{"formula": "monoclinic ordered TiSi0.5Ge0.5", "sg": "P2/m", "xc": "PBEsol", "remark": "without LO-TO splitting", "highest Γ-point phonon frequency [cm^-1]": 354}
{"formula": "tetragonal SrMgPtGe2", "sg": "I-4m2", "case": "+1.5% biaxial strain in the (001) plane", "xc": "PBEsol", "remark": "without LO-TO splitting", "highest Γ-point phonon frequency [cm^-1]": 282}